First-principles data

compound & space group & method & mixing energy relative to Hg₃STe₂ and Zn₃STe₂ in the P3m1 structure [meV/atom] \\
\hline
Hg₈ZnS₃Te₆ & #157 & r2SCAN meta-GGA & 8.164 \\